DFT results

crystal; system; theory; Wiberg bond order from Zn to hydroxide; lowest Wiberg bond order from Zn to water; highest Wiberg bond order from Zn to water
aqueous [Zn(OH)(H2O)5]⁺; octahedral, singlet; ωB97M-V/SMD//B3LYP-D4 with no outer waters; 0.23; 0.09; 0.10